- In4Ga3P2As5 (R3m, #160), neutral vacancy on the In sublattice (site 3 of 4), 42-atom supercell: r²SCAN average nearest-neighbor outward relaxation at the defect site -0.380 Å, largest displacement magnitude among host-lattice atoms 0.386 Å
- Al2SnWO8 (Cm, #8), neutral vacancy on the Al sublattice (site 2 of 2), 36-atom supercell: PBEsol average nearest-neighbor outward relaxation at the defect site 0.161 Å, largest displacement magnitude among host-lattice atoms 0.418 Å
- Sn2GeSi (P-6m2, #187), neutral vacancy on the Sn sublattice (next to 3 Ge and 1 Sn), 32-atom supercell: r²SCAN average nearest-neighbor outward relaxation at the defect site -0.195 Å, largest displacement magnitude among host-lattice atoms 0.345 Å
- Cu2Si (P-62m, #189), neutral vacancy on the Cu sublattice (12-fold site), 27-atom supercell: r²SCAN average nearest-neighbor outward relaxation at the defect site -0.030 Å, largest displacement magnitude among host-lattice atoms 0.088 Å
- MgLaPd2 (R-3m, #166), neutral vacancy on the La sublattice, 64-atom supercell: r²SCAN average nearest-neighbor outward relaxation at the defect site -0.008 Å, largest displacement magnitude among host-lattice atoms 0.206 Å
- K2BaMo2O8 (R-3m, #166), neutral Ba-on-K antisite, 26-atom supercell: r²SCAN average nearest-neighbor outward relaxation at the defect site -0.052 Å, largest displacement magnitude among host-lattice atoms 0.070 Å
- Sc6InAlN8 (P-42m), neutral Sc vacancy (site 3 of 3), 32-atom cell: r²SCAN average nearest-neighbor outward relaxation at the defect site 0.324 Å, largest displacement magnitude among host-lattice atoms 0.346 Å
- La2Rh3Al (R-3m), neutral Al-on-Rh antisite, 24-atom cell: r²SCAN average nearest-neighbor outward relaxation at the defect site 0.012 Å, largest displacement magnitude among host-lattice atoms 0.268 Å
- YZr2Co9 (R3m, #160), neutral vacancy on the Zr sublattice (16-fold site), 36-atom supercell: PBEsol average nearest-neighbor outward relaxation at the defect site -0.008 Å, largest displacement magnitude among host-lattice atoms 0.433 Å
- InAl3P2Sb2 (P3m1, #156), neutral Sb-on-In antisite, 32-atom supercell: r²SCAN average nearest-neighbor outward relaxation at the defect site 0.128 Å, largest displacement magnitude among host-lattice atoms 0.147 Å
- VPt3SSe7 (Pm, #6), neutral Se-on-Pt antisite (site 3 of 3), 24-atom supercell: r²SCAN+D3(BJ) average nearest-neighbor outward relaxation at the defect site 0.127 Å, largest displacement magnitude among host-lattice atoms 0.176 Å
- AuCuSi2 (P2/m), neutral Si-on-Cu antisite, 32-atom cell: PBEsol (remark: doubtful: the result may have an error that comes from the set-up or the analysis) average nearest-neighbor outward relaxation at the defect site 0.010 Å
- W3GeSi5 (Fmm2, #42), neutral vacancy on the W sublattice (next to 1 Ge and 9 Si), 27-atom supercell: r²SCAN average nearest-neighbor outward relaxation at the defect site -0.024 Å, largest displacement magnitude among host-lattice atoms 0.108 Å
- RuRhAl2 (Fm-3m, #225), neutral vacancy on the Ru sublattice, 32-atom supercell: r²SCAN average nearest-neighbor outward relaxation at the defect site -0.008 Å, largest displacement magnitude among host-lattice atoms 0.010 Å
- YIrZn (Cmcm), neutral Ir vacancy, 36-atom cell: r²SCAN average nearest-neighbor outward relaxation at the defect site 0.030 Å, largest displacement magnitude among host-lattice atoms 0.101 Å
- Ti3InN (Cmmm, #65), neutral vacancy on the N sublattice, 30-atom supercell: r²SCAN average nearest-neighbor outward relaxation at the defect site -0.010 Å, largest displacement magnitude among host-lattice atoms 0.030 Å